Simulation summary

- clean Ag(111), ordered monolayer of C6H6O (R-OH → RO* + ½ H2, R = phenyl), grafting density 3.47 molecules/nm², 1 per simulation cell: optB88-vdW on rev-vdW-DF2 geometries (remark: not checked against measurements; noisy by about 0.05 eV) bare-surface work function Φ0 4.82 eV
- clean Ir(111), ordered monolayer of the thiol C12H23F3S (R-SH → RS* + ½ H2, R = 12,12,12-trifluorododecyl), grafting density 3.93 molecules/nm², 1 per simulation cell: BEEF-vdW on rev-vdW-DF2 geometries (remark: not checked against measurements) bare-surface work function Φ0 5.72 eV
- unfunctionalized RuO2(110), ordered monolayer of the phosphonic acid C4H11O3P (R-PO(OH)2 → RPO3H* + H*, R = butyl, H* on a surface anion), grafting density 5.1 molecules/nm², 2 per simulation cell: optB88-vdW on rev-vdW-DF2 geometries (remark: not checked against measurements; r2SCAN+rVV10's magnetism here may be an artefact; noisy by about 0.05 eV) bare-surface work function Φ0 5.75 eV